breakdown of CHC already adsorbed on cobalt (0001) into CH* and adsorbed C
functional: harmonic transition-state theory on optB88-vdW//rev-vdW-DF2
remark: the same calculation in rev-vdW-DF2 missed its lab check on barriers
log10 k_fwd (s⁻¹) at 200 °C: -1.1
log10 k_fwd (s⁻¹) at 300 °C: 1.3
log10 k_fwd (s⁻¹) at 400 °C: 3.1
log10 of the backward rate constant in site⁻¹ s⁻¹ at 300 °C and unit coverages: 5.3